Calculated properties

BaMg2PtAu (I4mm), (100) surface, 8.7 Å film
functional: vdW-DF3-opt1
remark: doubtful: it includes the strain energy of another functional's geometry
E_surf: 0.95 J/m^2

Ga8PAs6Sb (Pm), neutral As vacancy (V_As) (site 1 of 6), 32-atom host supercell, chemical potentials taken from the elemental phases
functional: DFT-PBEsol
formation enthalpy: 2.60 eV

La2Pd4P3 (I-4m2), (100) surface, 4.2 Å film
functional: DFT-HSE06
work function Φ: 3.83 eV

RbSb2Se4 (P-1), (110) surface, 10.6 Å film
functional: HISS+SOC
theoretical band gap: 2.30 eV

chalcopyrite SnMgSb2(110) surface, 4.6-Å-thick slab
functional: DFT-r2SCAN
E_surf: 0.44 J/m^2

Fe3O4 (I4_1/amd), Re incorporated on the Fe sublattice (Re_Fe) (6-fold site), sublattice concentration 1/12
functional: DFT-r2SCAN
remark: doubtful
substitution energy: 0.74 eV

InPtTh(10-10) surface (P-62m), 13.0-Å-thick slab
functional: r2SCAN+SOC
mean density of states in a window of roughly ±0.2 eV centred on EF: 0.652 states/eV per atom

Sb2SSeTe, neutral S vacancy (V_S) (site 1 of 2) in a sheet, 20-atom simulation cell
functional: DFT-r2SCAN
IP: 4.44 eV

CmCl3 (P63/m), (0001) surface, 4.1 Å film
functional: r2SCAN+SOC
remark: doubtful: it includes the strain energy of another functional's geometry
E_surf: 0.10 J/m^2

Po3Bi2 (R-3m), 2D sheet, 1 monolayer
functional: r2SCAN+D3(BJ)
IP: 5.06 eV

MnPt7Ge2Bi2 (I4/mmm), neutral Mn-on-Ge antisite (Mn_Ge), 24-atom simulation cell
functional: DFT-r2SCAN
mean density of states in a window of roughly ±0.4 eV centred on EF: 0.513 states/eV per atom
spin polarization near the Fermi level: 5.81 %
total spin moment ms of the cell: 13.17 Bohr magnetons
maximum local spin moment: 4.263 Bohr magnetons

SnIr (P-3m1), Li incorporated on the Ir sublattice (Li_Ir), sublattice concentration 1/18
functional: DFT-r2SCAN
substitution energy: -0.27 eV

Al3CoRhRu (P4mm), Ga incorporated on the Al sublattice (Ga_Al) (next to 4 Rh and 4 Ru), sublattice concentration 1/12
functional: DFT-HSE06
substitution energy: 0.81 eV

Rh4CoRuMoTa (Amm2)
functional: DFT-HSE06
theoretical band gap: 0.00 eV

Zr3Se2Te4 (P-3m1), Ta incorporated on the Zr sublattice (Ta_Zr) (next to 6 Te), sublattice concentration 1/12
functional: rVV10
mean density of states in a window of roughly ±0.4 eV centred on EF: 0.364 states/eV per atom

BiIn (P4/nmm), Mn incorporated on the In sublattice (Mn_In), sublattice concentration 1/16
functional: DFT-r2SCAN
lattice parameter a: 4.824 Å
cell parameter along the c axis: 5.412 Å
average distance from the impurity site to the 12 nearest atoms: 3.521 Å
ΔV_atom/V_atom: 0.104 %